Calculated properties

* monoclinic ZrO2 (space group P21/c), Cl on O's site next to interstitial F, charge -1, spin 1/2, on the O site with 3 Zr at a mean 2.09 Å, about C1 symmetry, nucleus: Cl with 4 Zr at 2.48 to 2.85 Å, 5 O at 2.54 to 2.82 Å and 1 F at 2.55 Å, part of the defect, 2.48 Å from the atom with the most spin: HSE06 hybrid DFT (remark: the isotropic part lacks core polarization; in a test radical the isotropic part was over 25% off the all-electron value) a_iso(³⁵Cl) -4.19 MHz, anisotropic HFCC b for ³⁵Cl (A∥ = a_iso + 2b) -0.53 MHz